the first intermediate in the aqueous cleavage of the Si-O bond of Si(OH)3-OH by H3PO4, 1 further explicit water, etchant at 1 mol/L, associative path; at this point: adduct by ωB97M-V/SMD//B3LYP-D4 => Wiberg bond index (WBI) for the Si-O bond to the departing group 0.62, IAO charge on the central Si atom 1.89 e, IAO-derived partial atomic charge on the O being displaced -0.96 e
beta-trisilicon tetranitride [P6_3/m], v_N–Al_Si pair, 3-fold Si-coordinated N site, mean distance 1.73 Å, total magnetic moment 0 μB for q = +2 and 1 μB for q = +1 by DD-r2SCAN (remark: one charge is never the lowest (negative U); such values missed their lab check) => free-to-bound emission linewidth at 0 K (electron capture in charge state +2) 0.66 eV
reaction Ni(Me-amd)2(g) + 2 HCHO(g) → Ni(s) + 2 C2H2(g) + 4 HCN(g) + 2 CO(g) + 7 H2(g), Me-amd: N,N'-dimethylacetamidinate by RPBE//rev-vdW-DF2 (remark: this method missed its lab check, putting depositions too far uphill) => electronic energy of reaction 10.48 eV, reaction free energy at 200 °C with each gas at 1 bar 0.68 eV, reaction free energy at 300 °C with each gas at 1 bar -0.97 eV, reaction free energy at 400 °C with each gas at 1 bar -2.64 eV
thermal ALD of Pt on Pt(111) from Pt(CH3)3Cp, then O2, then NH3, doses: 10 Pa for 2 s then 100 Pa for 10 s then 100 Pa for 10 s, with 5 s purges by a mean-field microkinetic model on r2SCAN+rVV10//rev-vdW-DF2 (worse than guessing on published processes) (remark: this model missed its lab check; the precursor already loosens a ligand as it lands; the model has no sink for the precursor's carbon, so any that stays limits growth; self-limited growth) => net number of Pt atoms deposited per unit area per cycle at 300 °C 0.72 atoms/nm², net number of Pt atoms deposited per unit area per cycle at 400 °C 2.5 atoms/nm²
rhenium [P6_3/mmc], free-standing (10-10) slab, 1.19 nm thick,, thickness 10 atomic layers, two Re-terminated surfaces, each cut 0.80 Å above the underlying layer, T = 300 K, I ∥ [0001] by RPBE on rescaled r2SCAN geometries (remark: not checked against measurements) => ballistic electrical conductance per unit width with a rigid -0.2 eV shift of the Fermi level 17.1 G₀/nm, ballistic electrical conductance per unit width with a rigid -0.1 eV shift of the Fermi level 17.4 G₀/nm, ballistic electrical conductance per unit width with a rigid +0.1 eV shift of the Fermi level 15.6 G₀/nm, ballistic electrical conductance per unit width with a rigid +0.2 eV shift of the Fermi level 15.7 G₀/nm
rutile germanium oxide [P4_2/mnm], point defect Cu_Ge, charge +1, spin 2, about C2v symmetry, nucleus: Cu with 6 O at 1.90 to 1.98 Å, part of the defect and with the most spin by PBEsol on HSE06 geometries (remark: transition-metal guests' couplings missed their lab check; not a gapped ground state in this method; much of the isotropic part may be the PAW potential's error; the orbital term is left out, and may be large) => ⁶³Cu isotropic hyperfine constant -99.6 MHz
non-crystalline In–Ga–Zn oxide with [In]:[Ga]:[Zn] = 3:2:1, O atom (bonded to 3 In and 1 Ga; 3.39 Å from the defect) at an O vacancy holding one H (charge -1; as H on metal; the missing O was bonded to 2 In and 2 Ga; nearest metals Ga at 1.6 Å, In at 2.1 Å, Ga at 2.2 Å, In at 2.8 Å and Zn at 3.4 Å) by r2SCAN (remark: such values missed their lab check; a learned potential made the glass; it may ionize in a larger cell; metals trap two of the electrons, and in HSE06 such forms are almost never as stable as charge +1) => NQCC C_Q for ¹⁷O 2.08 MHz, asymmetry η_Q of the quadrupole coupling tensor 0.32
gaseous MoCp2Cl, name: chlorobis(cyclopentadienyl)molybdenum by binary-encounter-Bethe (BEB) theory on G0W0 levels//ωB97X-D3(BJ) (remark: not checked against measurements) => Maxwell-averaged electron ionisation rate coefficient ⟨σv⟩ at T_e = 2 eV 2.6e-15 m³/s, Maxwell-averaged electron ionisation rate coefficient ⟨σv⟩ at T_e = 3 eV 1.4e-14 m³/s, Maxwell-averaged electron ionisation rate coefficient ⟨σv⟩ at T_e = 5 eV 6.7e-14 m³/s, Maxwell-averaged electron ionisation rate coefficient ⟨σv⟩ at T_e = 10 eV 2.8e-13 m³/s